Cs2PtI6 (space group Fm-3m), +0.75% biaxial strain in the (111) plane | r2SCAN | energy relative to the unstrained structure: 0.275 meV per atom | mean in-plane stress (negative in compression): 0.159 GPa